First-principles data

Formula; Space group; System; Theory; Remark; Result; observed
Al3.467Sb0.533C3; R-3m; random alloy; r²SCAN; The cell didn't keep the structure that is given, since its atoms moved up to 1.2 Å from their sites, so its values are those of a distorted form; heat of formation 0.1 eV atom⁻¹; -
W6PCl17(100) surface; C2, no. 5; Cl-terminated, with 3 Cl beneath; r²SCAN+U+rVV10; -; sphere-integrated magnetisation of the outermost tungsten atoms 1.09 Bohr magnetons; -
SrCuSbOSe2(10-1) surface; P2_1/m, no. 11; Cu-terminated, with Se beneath; r²SCAN; -; change in distance of the outermost Cu atoms from the slab midplane on relaxation -0.70 Å; -
zinc-blende GaP; F-43m; S on P's site next to a vacancy of Ga; HSE06; -; "M_tot (q = -1) 1 Bohr magnetons; M_tot (q = -2) 0 Bohr magnetons"; -
CaScMg6(10-11) surface; P-6m2, no. 187; CaMg-terminated, with ScMg beneath; r²SCAN; -; work function Φ 3.0 eV; -
Pd2Si; P-62m; (0001) surface, ending in Pd3Si over Pd3Si2; r²SCAN; -; work function Φ 4.7 eV; Pd2Si (P-62m): work function = 5.1 eV (approximate mid-value of reported values)
Cu2MoO4; Fddd, no. 70; hydrogen in an interstitial position; r²SCAN with HSE06 band edges; -; "number of unpaired electrons (q = +1) 0.00; number of unpaired electrons (q = 0) 1; number of unpaired electrons (q = -1) 0.00"; -
Zr6FeAl2(0001) surface; P-62m, no. 189; terminated by half a plane of Zr3Fe, with Zr3Al2 beneath; r²SCAN; -; work function Φ 3.2 eV; -